DFT results

With DFT (r2SCAN), we obtain for LiMgIrH6 (space group P-43m) a total magnetic moment per atom of 0.00 μB per atom.
Calculations on ThC (space group Cm, No. 8) with DFT (r2SCAN) yield a total magnetic moment per atom of 0.00 μB per atom.
Calculations on YZnGaO4 (space group C2) with DFT (r2SCAN) yield a total magnetic moment per atom of 0.00 μB per atom.
With DFT (r2SCAN), we obtain for KAlBi (space group Pbcm, No. 57) a total magnetic moment per atom of 0.00 μB per atom.
Calculations on BaCa2LaMnFeNb2O12 (space group Cc, No. 9) with DFT (r2SCAN) yield a total magnetic moment per atom of 0.00 μB per atom.
With DFT (r2SCAN), we obtain for GaAlGeO5 (space group Pnnm) a total magnetic moment per atom of 0.00 μB per atom.
With DFT (r2SCAN), we obtain for Co4GeSi (space group Pbam, No. 55) a total magnetic moment per atom of 0.71 μB per atom.
Calculations on Mn3V2O8 (space group Cmce) with r2SCAN+U (remark: the magnetic order is undecided) yield a total magnetic moment per atom of 0.38 μB per atom.